| Compound | Space group | Case | Method | Average DOS within approximately ±0.4 eV of the Fermi level [states/eV per atom] | DOS spin polarization near E_F [%] | M_tot per cell [Bohr magnetons] | Largest local magnetic moment (spin contribution) [Bohr magnetons] |
|---|---|---|---|---|---|---|---|
| Nb2Co8NiAl | P3m1 | Fe substituting for Co (site 4 of 4), 1 in 24 | r²SCAN | 0.964 | -41.54 | 42.62 | 2.775 |